HSE06 hybrid DFT run on MgCN2 (No. 166), (0001) biaxial strain, ε∥ = +2.25%, ε⊥ = 0 finished: mean nearest-neighbor separation = 1.477 Å, minimum distance from N to its nearest neighbors = 1.224 Å, longest N–neighbour distance in the first coordination sphere = 1.224 Å
DFT (PBEsol) run on TiRu2CN2 (No. 8), fixed TiMo2CN2 cell finished: mean nearest-neighbor separation = 2.088 Å, Ru-site bond length averaged over the 6 nearest neighbours = 2.171 Å
r2SCAN meta-GGA run on LuRhAu2 (P4/mmm), on the lattice of ScRhAu2 finished: mean nearest-neighbor separation = 2.798 Å, Lu-site bond length averaged over the 12 nearest neighbours = 2.862 Å
r2SCAN meta-GGA run on intermetallic MnAl5 (No. 189), (0001) biaxial strain, ε∥ = +1.5%, ε⊥ = 0 finished: mean nearest-neighbor separation = 2.644 Å, minimum distance from Mn to its nearest neighbors = 2.690 Å, longest Mn–neighbour distance in the first coordination sphere = 2.729 Å
DFT (PBEsol) run on intermetallic Ag2Al (No. 15), fixed Ag2In cell finished: mean nearest-neighbor separation = 2.905 Å, Al-site bond length averaged over the 12 nearest neighbours = 2.957 Å
HSE06 hybrid DFT run on CaMgPH (R-3m), +2% biaxial strain in the (11-20) plane, other dimensions held finished: mean nearest-neighbor separation = 2.284 Å, minimum distance from P to its nearest neighbors = 2.535 Å, longest P–neighbour distance in the first coordination sphere = 2.548 Å
r2SCAN meta-GGA run on V6CO2 (No. 162), fixed Ti6CO2 cell finished: mean nearest-neighbor separation = 2.060 Å, V-site bond length averaged over the 3 nearest neighbours = 2.097 Å
r2SCAN meta-GGA run on MoRu3Cu2 (P4/mmm), on the lattice of MoPt3Cu2 finished: mean nearest-neighbor separation = 2.665 Å, Ru-site bond length averaged over the 12 nearest neighbours = 2.708 Å
DFT (PBEsol) run on yttrium copper phosphide (YCu3P) (No. 107), fixed YRh3P cell finished: mean nearest-neighbor separation = 2.470 Å, mean radius of the first coordination shell around the copper site = 2.365 Å
r2SCAN meta-GGA run on Cd2SnSiAs4 (No. 121), fixed Cd2SnGeAs4 cell finished: mean nearest-neighbor separation = 2.500 Å, Si-site bond length averaged over the 4 nearest neighbours = 2.402 Å
r2SCAN meta-GGA run on molybdenum aluminum germanide (MoAlGe) (No. 153), fixed MoSiGe cell finished: mean nearest-neighbor separation = 2.601 Å, Al-site bond length averaged over the 10 nearest neighbours = 2.667 Å
r2SCAN meta-GGA run on scandium tantalum boride (ScTaB4) (No. 191), fixed ScVB4 cell finished: mean nearest-neighbor separation = 1.969 Å, Ta-site bond length averaged over the 12 nearest neighbours = 2.391 Å
r2SCAN meta-GGA run on rubidium sodium tin chloride (RbNaSn2Cl6) (No. 146), fixed KNaSn2Cl6 cell finished: mean nearest-neighbor separation = 2.681 Å, Rb-site bond length averaged over the 6 nearest neighbours = 3.285 Å
r2SCAN meta-GGA run on tin silicide (SnSi5) (No. 119), uniaxial [001] strain of +3%, laterally clamped finished: mean nearest-neighbor separation = 2.432 Å, minimum distance from Sn to its nearest neighbors = 2.577 Å, longest Sn–neighbour distance in the first coordination sphere = 2.577 Å
r2SCAN meta-GGA run on stannite Cu2CdGeTe4, fixed Cu2CdSnTe4 cell finished: mean nearest-neighbor separation = 2.662 Å, Ge-site bond length averaged over the 4 nearest neighbours = 2.684 Å
r2SCAN meta-GGA run on tantalum zinc silicide (TaZnSi2) (No. 123), fixed TaZnAl2 cell finished: mean nearest-neighbor separation = 2.771 Å, Si-site bond length averaged over the 12 nearest neighbours = 2.783 Å